{"compound": "amorphous HfO2 with 6.7 OH per nm²", "system": "reaction SiPh(OMe)3 → SiPh(OMe)2* + OMe* (SiPh(OMe)3 = trimethoxy(phenyl)silane), 1.19 nm² cell", "method": "optB88-vdW//r2SCAN+rVV10", "remark": "r2SCAN+rVV10 missed its lab check on barriers; a lower path may exist; a proton moves first, over the path's highest saddle; one patch of a glass that a learned potential made", "transition-state energy of a proton's move on adsorption (relative to the separated reactants) [eV]": -1.14}